First-principles data

H$_2$(a) → 2 H(a) over Mo(110) predosed with F to 7.1 atoms/nm² (surface cell area 1.12 nm²) was studied in rev-vdW-DF2 (remark: this method missed its lab check on clean surfaces' barriers; the saddle has no imaginary mode on a rigid slab; the saddle is mainly another motion than the bond's breaking), where its reverse barrier height, E$_b$,rev, from products at infinite separation on the surface equals 0.87 eV, its transition-state energy referenced to the vapour-phase reactant equals -0.02 eV and its transition-state energy relative to that on the clean surface, both referenced to the gas phase equals 0.32 eV.